Computed values

## C$_{10}$H$_{12}$N$_2$O$_6$SZn (C2/c)
r2SCAN+rVV10 results
mean Bader basin volume (N): 13.1 Å³
mean Bader basin volume (H): 4.5 Å³
mean Bader basin volume (Zn): 9.1 Å³
mean Bader basin volume (C): 10.1 Å³
mean Bader basin volume (O): 16.7 Å³
mean Bader basin volume (S): 3.7 Å³